Computed values

Within PBEsol, a (001) film of Y-Ni compound YNi (thickness ≈ 11 Å, Cr substituted for the outermost Ni) is found to have a density of electronic states g(E) within roughly 0.2 eV on either side of the Fermi level of 0.930 states/eV per atom, a DOS spin polarization near EF of -11.60 % and a maximum local spin moment of 3.386 μB.

Within LDA, the Ca₂Y₂CAs₂ (112̄0) surface (P6̄m2) (10.4 Å thick) is found to have a WF of 3.40 eV.